- cubic MgMnRh4O8 (space group F-43m, no. 216): MACE-MPA-0 (machine-learned potential) K0 165 GPa
- Li2CdZnP2 (space group R3m), (11-20) surface, 8.4 Å film: DFT (PBEsol) ionization potential (IP) 4.24 eV
- WMoO6 (space group P4cc), Ta substituting for W, 1 in 4: DFT (PBEsol) a-axis length 5.329 Å, c lattice constant 7.921 Å, ⟨d⟩ from the doped site to its 5 NNs 1.932 Å, change in cell volume per atom 4.379 %
- tetragonal Zr4CAs4(100) surface (space group I4/mmm, no. 139), slab thickness = 7.0 Å: DFT (PBEsol) γ_surf 0.78 J/m^2